First-principles data

Within DFT (r2SCAN), substitutional tantalum on the zirconium site in m-ZrO2 (net charge +1 e) (remark: such values missed their lab check) is found to have an O 1s XPS binding energy shift from the pristine host (initial-state approximation, one atom 1.9 Å away from the defect center) of 0.69 eV, an O 1s XPS binding energy shift from the pristine host (initial-state approximation, one atom 2.0 Å away from the defect center) of 0.50 eV, an initial-state O 1s core-level binding-energy shift relative to the perfect crystal, averaged over 3 atoms 2.1 Å from the defect center of 0.45 eV, an initial-state O 1s core-level binding-energy shift relative to the perfect crystal (single atom 2.2 Å from the defect center, lower value of the 2 inequivalent sites at that distance) of 0.26 eV, an O 1s BE(defective) − BE(pristine), initial state only, single atom, higher-valued of 2 kinds of site at 2.2 Å from the defect centre of 0.36 eV and an O 1s XPS binding energy shift from the pristine host (initial-state approximation, one atom 3.6 Å away from the defect center) of 0.17 eV.
Si on Hf's site next to Si on Hf's site in HfZrO4 (Pc) (polar orthorhombic phase, Hf and Zr in alternate (001) planes, charge 0) was studied in DFT (r2SCAN) (remark: such values missed their lab check), where its O 1s XPS binding energy shift from the pristine host (initial-state approximation, one atom 1.1 Å away from the defect center) equals -0.37 eV, its O 1s XPS binding energy shift from the pristine host (initial-state approximation, one atom 1.7 Å away from the defect center) equals -0.59 eV, its O 1s XPS binding energy shift from the pristine host (initial-state approximation, one atom 2.1 Å away from the defect center) equals -0.19 eV, its O 1s XPS binding energy shift from the pristine host (initial-state approximation, one atom 2.4 Å away from the defect center) equals 0.08 eV, its initial-state O 1s core-level shift (CLS, binding-energy scale) from the perfect lattice for one atom in the shell 2.7 Å from the defect center, ranked 3rd of the shell's 3 site classes by decreasing value equals -0.15 eV and its O 1s BE shift vs. defect-free bulk in the initial-state approximation (single atom 2.7 Å from the defect centre, 2nd highest in value of 3 environments at this distance) equals 0.17 eV.
Substitutional silicon on the hafnium site neighboring hydrogen at an interstitial site in monoclinic HfO2 (P2_1/c, monoclinic) (net charge -1 e) was studied in DFT (r2SCAN) (remark: such values missed their lab check), where its initial-state O 1s core-level binding-energy shift relative to the perfect crystal (single atom 2.0 Å from the defect center, lower value of the 2 inequivalent sites at that distance) equals 0.46 eV, its O 1s BE(defective) − BE(pristine), initial state only, single atom, higher-valued of 2 kinds of site at 2.0 Å from the defect centre equals 0.52 eV, its O 1s XPS binding energy shift from the pristine host (initial-state approximation, one atom 2.1 Å away from the defect center) equals 0.53 eV, its initial-state O 1s core-level shift (CLS, binding-energy scale) from the perfect lattice for one atom in the shell 2.5 Å from the defect center, ranked 3rd of the shell's 3 site classes by decreasing value equals -0.93 eV, its O 1s binding-energy shift from the defect-free crystal in the initial-state approximation (average of 2 atoms 2.5 Å from the defect center, 2nd highest shift of 3 distinct groups at that distance) equals -0.83 eV and its initial-state O 1s BE shift vs. pristine bulk (one atom at 2.5 Å from the defect center, highest-valued of 3 distinct environments there) equals -0.78 eV.
Substitutional carbon on the aluminum site neighboring substitutional carbon on the aluminum site in alpha-Al2O3 (R-3c, rhombohedral) (net charge +2 e) was studied in DFT (r2SCAN) (remark: such values missed their lab check), where its initial-state O 1s core-level binding-energy shift relative to the perfect crystal, averaged over 2 atoms 1.4 Å from the defect center equals 2.76 eV, its initial-state O 1s core-level binding-energy shift relative to the perfect crystal, averaged over 2 atoms 2.2 Å from the defect center equals 3.00 eV, its initial-state O 1s core-level binding-energy shift relative to the perfect crystal, averaged over 2 atoms 2.8 Å from the defect center equals 2.98 eV, its initial-state O 1s core-level binding-energy shift relative to the perfect crystal, averaged over 2 atoms 3.0 Å from the defect center equals -0.36 eV, its initial-state O 1s core-level binding-energy shift relative to the perfect crystal, averaged over 2 atoms 3.4 Å from the defect center equals 0.43 eV and its initial-state O 1s core-level binding-energy shift relative to the perfect crystal, averaged over 2 atoms 3.9 Å from the defect center equals 0.62 eV.